DFT results

[r2SCAN+rVV10] amorphous HfO2 surface with an OH density of 6.7 nm⁻², inhibitor layer of diethyl sulfide (bound by Et2S → Et2S*), 1.19 nm² supercell, coverage of 0.8 molecules/nm² (remark: one patch of a glass that a learned potential made; this layer may not form): mean length of the S-Hf bonds to the surface = 2.89 Å, mean Bader charge of a molecule's largest adsorbed fragment = 0.05 e, change in the cell's dipole moment from the uninhibited surface (positive if its positive end points outward) = 0.20 e Å